Computed values

Formula & Space group & Case & Functional & Remark & Result \\
\hline
clean (0001) surface of ruthenium & - & band of the bend of CH bonded to two C and Ru (the 6th highest in wavenumber of 6 such; 3 modes per cell) at the reacting site before the step C5H5* → C5H4* + H* (earlier: Cp is adsorbed alone), cell area 1.0 nm² & GGA-PBEsol & such values missed their lab check in r2SCAN+rVV10 & harmonic wavenumber (intensity-weighted mean) 728 cm-1 \\
2×1 Si(001) surface (clean except at the reaction site) & - & band of the Si-H stretch of SiH bonded to three Si (one mode per cell) at the reacting site before the step Br* + H* → HBr(g) (at the two atoms of one dimer (Si-Br and Si-H)), cell area 2.4 nm² & r²SCAN+rVV10 & - & harmonic wavenumber 2175 cm-1; anharmonic wavenumber (Morse estimate) 2095 cm-1; harmonic wavenumber with D in place of H 1565 cm-1 \\
amorphous InGaZnO4 with 6.9 OH per nm² & - & band of the bend of OH bonded to two Zn (mixed with the bend of OH bonded to Ga; the higher in wavenumber of 2 such; one mode per cell) at the reacting site before the step O-H* + O-SiH2(NHtBu)* → (O)2SiH2* + tBuNH2 (earlier: SiH2(NHtBu)2 binds at O-H and loses NHtBu as tBuNH2), 1.2 nm² cell & r²SCAN+rVV10 & such values missed their lab check in r2SCAN+rVV10; one small patch, and a learned potential made the glass & harmonic wavenumber 883 cm-1; harmonic wavenumber with D in place of H 655 cm-1 \\
OH-terminated α-cristobalite SiO$_{2}$(101) with 4.9 single Si-OH groups per nm² & - & band of the Si-O stretch of O bonded to Si and Ta (mixed with the Ta-O stretch of O bonded to Si and Ta; one mode per cell) at the reacting site after the step Ta-O-H* + HfCl4 → Ta-O-HfCl3* + HCl (earlier: TaCl5 binds at O-H and loses Cl as HCl, then H2O replaces the grafted group's Cl with OH, releasing HCl (four times)), cell area 1.6 nm² & r²SCAN+rVV10 & such values missed their lab check in r2SCAN+rVV10; the product may have lower forms & harmonic wavenumber 1033 cm-1; harmonic wavenumber with D in place of H 1033 cm-1 \\
(0001) surface of β-Si$_{3}$N$_{4}$ bearing 6.0 NH$_{2}$ and 6.0 NH per square nanometer & - & band of the antisymmetric Si-N stretch of NH bonded to two Si (one mode per cell) at the reacting site after the step Ru(dmbd)(CO)3 → Ru(dmbd)(CO)2* + CO (dmbd = 2,3-dimethylbutadiene), cell area 1.5 nm² & r²SCAN+rVV10 & such values missed their lab check in r2SCAN+rVV10; the product may have lower forms & harmonic wavenumber 927 cm-1 \\
hexagonal lanthanum oxide & P$\bar{3}$m1 & Al–Ge complex (Al$_{La}$–Ge$_{La}$), charge -3, at a 4-fold site of O, C1 symmetry, local vibrational mode: the 2nd highest of 4, mainly a stretch of O-Al & RPBE at r²SCAN's lattice & its lab check passed, but had no case like this & harmonic wavenumber 661 cm-1 \\
bare Rh(111) & - & band of the antisymmetric C-H stretch of CH3 bonded to two Rh (one mode per cell) at the reacting site before the step Me* + H* → CH4 (earlier: CH4 dissociates at a bond to H), 1.0 nm² cell & r²SCAN+rVV10 & such values missed their lab check in r2SCAN+rVV10 & harmonic wavenumber 3074 cm-1; anharmonic wavenumber (Morse estimate) 2939 cm-1; harmonic wavenumber with D in place of H 2279 cm-1 \\
wurtzite gallium nitride & P6$_{3}$mc & Fe–Mg complex (Fe$_{Ga}$–Mg$_{Ga}$), charge -1, Cs symmetry, local vibrational mode: the highest of 3, in a phonon gap & RPBE at r²SCAN's lattice & its lab check passed, but had no case like this & harmonic wavenumber 367 cm-1 \\
zinc-blende AlAs & F-43m & C on As's site next to Te on As's site, charge 0, Cs symmetry, local vibrational mode: the 9th highest of 13 found about its light atoms, mostly of atoms other than the defect's C, in a phonon gap & r²SCAN & its lab check passed, but had no case like this; further local modes may be missing & harmonic wavenumber 290 cm-1 \\
wurtzite aluminum nitride & P6$_{3}$mc & Li–Si complex (Li$_{Al}$–Si$_{Al}$), charge 0, C1 symmetry, local vibrational mode: the highest of 2, mainly a stretch of N-Si & r²SCAN & may lie within the host's longitudinal optical band & harmonic wavenumber 921 cm-1; harmonic wavenumber (³⁰Si in place of ²⁸Si at the defect's Si) 915 cm-1 \\
SH/H-terminated Ge(100)-(2×1) (one of each per dimer, all SH on the same side of the dimer row) & - & band of the Ge-S stretch of S bonded to Ge and Mo (one mode per cell) at the reacting site after the step S-H* + MoO2Cl2 → S-MoO2Cl* + HCl, cell area 1.3 nm² & r²SCAN+rVV10 & the product may have lower forms & harmonic wavenumber 326 cm-1; harmonic wavenumber with D in place of H 326 cm-1 \\
zinc-blende gallium phosphide & F$\bar{4}$3m & N–Si complex (N$_{P}$–Si$_{Ga}$), charge 0, C3v symmetry, local vibrational mode: the 2nd highest of 2, shared by the defect's N and Si, 2-fold degenerate & r²SCAN & - & harmonic wavenumber 426 cm-1; harmonic wavenumber (64-site cell, one k-point) 426 cm-1; harmonic wavenumber (³⁰Si in place of ²⁸Si at the defect's Si) 420 cm-1; harmonic wavenumber (¹⁵N in place of ¹⁴N at the defect's N) 423 cm-1 \\
OH-terminated monoclinic HfO$_{2}$(001) (7.6 bridging OH nm⁻²) & - & band of the antisymmetric Hf-O stretch of O bonded to three Hf (mixed with the Hf-O stretch of O bonded to two Hf; the 3rd highest in wavenumber of 3 such; one mode per cell) at the reacting site after the step O-H* + (O)2HfCl2* → (O)3HfCl* + HCl (earlier: HfCl4 binds at O-H and loses Cl as HCl, then the grafted group loses Cl as HCl to another O-H; one surface proton had also moved), cell area 1.1 nm² & r²SCAN+rVV10 & such values missed their lab check in r2SCAN+rVV10; the product may have lower forms & harmonic wavenumber 636 cm-1; harmonic wavenumber with D in place of H 638 cm-1 \\
rutile tin dioxide & P4$_{2}$/mnm & N–H complex (N$_{O}$–H$_{i}$), charge 0, Cs symmetry, local vibrational mode: the highest of 4, mainly a stretch of N-H & HSE06 at r²SCAN's lattice & - & harmonic wavenumber 3419 cm-1 \\
bare Mo(110) & - & loss peak (mostly the C-H stretch of CH3 bonded to N; the higher in wavenumber of 2 such) in the infrared difference spectrum (after less before, reacting groups only, field normal to the surface, 20 cm-1 line width) of the step NMe2* + H* → HNMe2 (earlier: HNMe2 dissociates at a bond to H), 1.1 nm² cell & r²SCAN+rVV10 & such values missed their lab check in r2SCAN+rVV10; the product may have lower forms & harmonic wavenumber 2982 cm-1 \\
Ir(111) with 0.25 ML of O in fcc hollows, (2×2) & - & band of the bend of CH bonded to two C and Ru (the 5th highest in wavenumber of 6 such; 7 modes per cell) at the reacting site after the step Ru(EtCp)2 → C14H17Ru* + H* (Ru(EtCp)2 dissociates at a C-H bond of an ethyl's CH3), cell area 1.0 nm² & rev-vdW-DF2 & such values missed their lab check in r2SCAN+rVV10; the product may have lower forms & harmonic wavenumber (intensity-weighted mean) 840 cm-1 \\
hydroxylated MgO(111), with 13.1 bridging OH per nm² & - & band of the antisymmetric Mg-O stretch of O bonded to Hf and three Mg (one mode per cell) at the reacting site after the step O-H* + Hf(NMe2)4 → O-Hf(NMe2)3* + HNMe2, 0.9 nm² cell & GGA-PBEsol & such values missed their lab check in r2SCAN+rVV10; the product may have lower forms; less sure, as it couples to atoms that were held & harmonic wavenumber 487 cm-1 \\
2H-tungsten diselenide & - & Nb–P complex (Nb$_{W}$–P$_{Se}$), 2H polytype, at the measured lattice, charge 0, Cs symmetry, local vibrational mode: the 2nd highest of 3 & r²SCAN & - & harmonic wavenumber 365 cm-1 \\
4H-SiC(0001) surface with each topmost Si atom terminated by one OH group & - & band of the bend of OH bonded to Si (mixed with the Si-O stretch of OH bonded to Si; motion of the slab's own bonds; 7 modes per cell) at the reacting site after the step O-H* + HfCl4 → O-HfCl3* + HCl, cell area 1.0 nm² & rev-vdW-DF2 & an idealized termination; the product may have lower forms & harmonic wavenumber (intensity-weighted mean) 971 cm-1 \\